Computed values

According to DFT-HSE06, a substitutional C impurity at the O site (C_O) in rutile stannic oxide in #136 (charge +3, spin 1/2, about C1 symmetry, nucleus: C with 2 O at 1.37 to 1.38 Å and 1 Sn at 2.18 Å, part of the defect and with the most spin) (remark: this charge is never the stable one; a lower, rearranged state exists) has an isotropic ¹³C hyperfine coupling a of 101 MHz, an axial ¹³C hyperfine coupling b (A∥ = a + 2b) of 51.9 MHz, a net spin on the atom (in its Voronoi cell) of 0.491 electrons, a net s spin on the atom (in its PAW sphere) of 0.023 electrons and a net p spin on the atom (in its PAW sphere) of 0.257 electrons.
At the transition-state theory on RPBE with r2SCAN+rVV10's prefactor level, one Mo adatom at the triangular-microfaceted B step of the Ag(111) surface (remark: the same calculation in r2SCAN+rVV10 missed its lab check on barriers; the adatom is metastable, as it's lower once it enters or rearranges the surface) shows a rate per path of descending the step by a hop (25 °C) of 560000 s⁻¹, a rate per path of descending the step by a hop (100 °C) of 1.1e+07 s⁻¹, a rate per path of descending the step by a hop (250 °C) of 3.1e+08 s⁻¹ and a rate per path of descending the step by a hop (400 °C) of 2e+09 s⁻¹.
According to PBEsol on HSE06 geometries, a substitutional Cu impurity (Cu_Ge) in germanium (at the measured lattice, charge -2, spin 1/2, about Cs symmetry, nucleus: Ge with 4 Ge at 2.45 to 2.46 Å, 2.46 Å from the atom with the most spin, mean of 2 alike) (remark: probably depends on the cell's size; sensitive to the k-mesh) has a net spin on the atom (in its Voronoi cell) of 0.026 electrons.
At the DFT (LDA) level, Al-substituted polar orthorhombic Hf0.5Zr0.5O2 with Al on 6.25% of cation sites and 1.56% of the O sites vacant to compensate it ((001) film, +1% biaxial strain, one Hf15Zr15Al2O63 SQS, lowest-barrier unconstrained switching path found, 32 f.u.) (remark: not checked against measurements; the path passes a structure below both polar states) shows a switching barrier of 22.1 meV per formula unit.
At the HSE06-D3(BJ)//r2SCAN+rVV10 level, the reaction Y(CH3)3* → Y(CH3)3(g) at the added Y atom (originally bonded to 6 F) on YF3(010) with one added YF3 unit (1.66 nm² cell) (remark: not checked against measurements) shows a desorption energy of the etch product of 2.61 eV.
At the PBEsol ΔSCF on r2SCAN+rVV10 geometries level, a Hf atom (bonded to 4 N, and to O of the surface) of intact adsorbed Hf(NEtMe)4 on (2×2)-O/Ru(0001) (0.25 ML, hcp hollow) (θ = 0.57 nm⁻²) (remark: its lab check passed, but had no case like this; its calibration, in a metal, may not carry over; less sure for a transition metal in a compound) shows a core-level Hf 4f7/2 binding energy (from the Fermi level, calibrated to one measured line) of 15.35 eV.
According to r2SCAN on r2SCAN+rVV10 geometries, a C atom (in C12H30N4W; bonded to N and 3 C; C-N 1.44 Å, C-C 1.53 to 1.54 Å) of reacted W(NtBu)2(NMe2)2 (turned into C12H31N4OW (with OH from the slab, on Hf and O)) on hydroxylated monoclinic HfO2 (-111) facet with 2.3 terminal OH and 2.3 μ-OH groups per nm² (θ = 0.57 nm⁻²) (remark: other products may be lower) has a Bader charge of C (ground state) of 0.45 e, a Bader charge of C (with the core hole, counting its charge) of -0.67 e and an adsorbate's gain of Bader electrons with the core hole (which overstates the charge transfer) of 0.19.
At the PBE0-D3(BJ)//ωB97X-D3(BJ) level, the reactant complex of the gas-phase abstraction SnCl2 + GeH3 → SnCl + GeH3Cl (doublet) (remark: not checked against measurements) shows an enthalpy at 298 K relative to the separated reactants of -85.2 kJ/mol.
At the r2SCAN with semicore states level, a Ga atom (bonded to 5 O at 1.84 to 2.04 Å) in a-In-Ga-O (cation ratio In:Ga = 1:1) (pristine structure from quench run 7) (remark: such values missed their lab check; a learned potential made the glass) shows a quadrupole coupling C_Q of ⁷¹Ga of 7.7 MHz.
According to r2SCAN on HSE06 geometries, a substitutional W impurity at the Ti site (W_Ti) in rutile titania (charge 0, spin 1, about Cs symmetry, nucleus: Ti with 6 O at 1.88 to 2.01 Å, 2.89 Å from the atom with the most spin) (remark: hardly checked against measurements for such a metal; much of the isotropic part may be the PAW potential's error; the orbital term is left out, and may be large; in a test radical the isotropic part was over 25% off the all-electron value) has an isotropic ⁴⁷Ti hyperfine coupling a of 0.26 MHz.
According to rev-vdW-DF2, the reaction NiCp(NO)* → Ni(cyclo[CCHCHCHCH])(NO)* + H* on Ni-terminated δ-Ni2Si(100) (axes b < a < c) precovered with 15.3 Si per nm² (1.05 nm² surface supercell) (remark: this method missed its lab check on clean surfaces' barriers; a lower path, on which other bonds change too, may exist) has an activation barrier from the adsorbed reactant of 2.34 eV and an energy of the transition state relative to the gas-phase reactant of -0.22 eV.
According to r2SCAN molecular dynamics, a struck P lattice atom in cubic gallium(III) phosphide in #216 (primary knock-on atom with 4 bonds to Ga, given 15.7 eV of kinetic energy roughly 3° from [110], 33° from head-on with a bonded neighbor, aimed 0.2 Å wide of the P atom 3.9 Å ahead, one 144-atom simulation at 0 K) has a number of vacant Ga sites left of 0.00, a number of vacant P sites left of 0.00, a number of atoms left out of place (interstitial, shifted or on another element's site) of 2, a number of atoms that took a like atom's site of 0.00 and a final distance of the struck atom from its site of 2.2 Å.